Computed values

According to r2SCAN ΔSCF on r2SCAN+rVV10 geometries, a surface Ir atom (bonded to 9 Ir, and to C of the adsorbate; 0.2 Å above the adsorbate-free surface's top heavy atom; one of 2 alike) beside reacted GaEt3 (split into C2H5Ga (on Ir) and 2 × C2H5 (on Ir)) on bare Ir(111) surface (coverage 0.98 per nm²) (remark: its lab check passed, but had no case like this; other products may be lower) has an Ir 4f7/2 binding energy (referenced to the Fermi level, calibrated to one measured line) of 60.46 eV, a binding energy offset of the iridium 4f7/2 photoemission peak from the substrate's own peak of -0.35 eV, an initial-state component of the Ir 4f7/2 binding energy shift with respect to the substrate line of -0.45 eV and an Ir 4f7/2 final-state shift vs. the substrate line of 0.10 eV.